r²SCAN gives Y2ScCu6 (P6/mmm) a plasma frequency of 5.37 eV, a rms Fermi velocity of 5.73 ×10⁵ m/s, a resistivity times mean free path of 10.9 ×10⁻¹⁶ Ω m², a lowest plasma frequency of 4.41 eV, a highest plasma frequency of 5.79 eV and a resistivity times mean free path along best axis of 9.89 ×10⁻¹⁶ Ω m².
r²SCAN gives SrMgAgAl2 (Imm2) a plasma frequency of 5.09 eV, a rms Fermi velocity of 7.24 ×10⁵ m/s, a resistivity times mean free path of 14.5 ×10⁻¹⁶ Ω m², a lowest plasma frequency of 4.61 eV, a highest plasma frequency of 5.62 eV and a resistivity times mean free path along best axis of 13.6 ×10⁻¹⁶ Ω m².
r²SCAN predicts that TiRhGa5 (P4/mmm) has a plasma frequency of 5.25 eV, a rms Fermi velocity of 7.06 ×10⁵ m/s, a resistivity times mean free path of 13.0 ×10⁻¹⁶ Ω m², a lowest plasma frequency of 4.04 eV, a highest plasma frequency of 5.76 eV and a resistivity times mean free path along best axis of 10.9 ×10⁻¹⁶ Ω m².
r²SCAN gives VPtB (Cmcm) a plasma frequency of 5.06 eV, a rms Fermi velocity of 4.33 ×10⁵ m/s, a resistivity times mean free path of 9.20 ×10⁻¹⁶ Ω m², a lowest plasma frequency of 2.95 eV, a highest plasma frequency of 6.24 eV and a resistivity times mean free path along best axis of 6.47 ×10⁻¹⁶ Ω m².
r²SCAN predicts that La6N5F (C2/m) has a plasma frequency of 3.96 eV, a rms Fermi velocity of 6.72 ×10⁵ m/s, a resistivity times mean free path of 21.6 ×10⁻¹⁶ Ω m², a lowest plasma frequency of 3.71 eV, a highest plasma frequency of 4.14 eV and a resistivity times mean free path along best axis of 20.2 ×10⁻¹⁶ Ω m².
r²SCAN predicts that Mo2Ir5Pd (Amm2) has a plasma frequency of 4.18 eV, a rms Fermi velocity of 3.78 ×10⁵ m/s, a resistivity times mean free path of 11.9 ×10⁻¹⁶ Ω m², a lowest plasma frequency of 3.56 eV, a highest plasma frequency of 4.65 eV and a resistivity times mean free path along best axis of 10.2 ×10⁻¹⁶ Ω m².
r²SCAN gives MgCoCu (Imma) a plasma frequency of 2.43 eV, a rms Fermi velocity of 2.37 ×10⁵ m/s, a resistivity times mean free path of 22.0 ×10⁻¹⁶ Ω m², a lowest plasma frequency of 1.70 eV, a highest plasma frequency of 3.02 eV and a resistivity times mean free path along best axis of 15.3 ×10⁻¹⁶ Ω m².
r²SCAN gives ZrV2Mn3 (P4/mmm) a plasma frequency of 4.18 eV, a rms Fermi velocity of 4.26 ×10⁵ m/s, a resistivity times mean free path of 13.0 ×10⁻¹⁶ Ω m², a lowest plasma frequency of 2.30 eV, a highest plasma frequency of 4.85 eV and a resistivity times mean free path along best axis of 9.92 ×10⁻¹⁶ Ω m².
r2SCAN+rVV10 predicts that SrCa2SnN (P4/mmm) has a plasma frequency of 2.90 eV, a rms Fermi velocity of 3.62 ×10⁵ m/s, a resistivity times mean free path of 23.6 ×10⁻¹⁶ Ω m², a lowest plasma frequency of 2.01 eV, a highest plasma frequency of 3.26 eV and a resistivity times mean free path along best axis of 18.0 ×10⁻¹⁶ Ω m².
r²SCAN gives HfAu4Zn3 (P4/mmm) a plasma frequency of 6.11 eV, a rms Fermi velocity of 8.08 ×10⁵ m/s, a resistivity times mean free path of 11.1 ×10⁻¹⁶ Ω m², a lowest plasma frequency of 6.05 eV, a highest plasma frequency of 6.22 eV and a resistivity times mean free path along best axis of 10.6 ×10⁻¹⁶ Ω m².
r2SCAN+rVV10 predicts that MgSb3 (Cmcm) has a plasma frequency of 4.35 eV, a rms Fermi velocity of 5.95 ×10⁵ m/s, a resistivity times mean free path of 17.3 ×10⁻¹⁶ Ω m², a lowest plasma frequency of 2.81 eV, a highest plasma frequency of 6.02 eV and a resistivity times mean free path along best axis of 10.5 ×10⁻¹⁶ Ω m².
r²SCAN gives Sr3Ag8In3 (C2/m) a plasma frequency of 3.98 eV, a rms Fermi velocity of 5.90 ×10⁵ m/s, a resistivity times mean free path of 19.8 ×10⁻¹⁶ Ω m², a lowest plasma frequency of 3.50 eV, a highest plasma frequency of 4.30 eV and a resistivity times mean free path along best axis of 16.3 ×10⁻¹⁶ Ω m².